First-principles data

- SiH3N(CH3)2* dissociation to SiH2N(CH3)2* + H* on the (10-12) face of Si-terminated NbSi2 carrying 7.8 CH3 per nm², in-plane cell area 1.53 nm²: rev-vdW-DF2 (remark: the surface itself rearranges; may include a further rebuilding of the surface; getting through the layer probably has a higher barrier) breaking Si-H bond distance at the TS 2.27 angstrom, abs(ν_imag) at the TS, rigid slab 401 cm^-1, net Bader charge of the adsorbate at the transition state -0.63 e, E_ZPE(TS) − E_ZPE(IS) -0.05 eV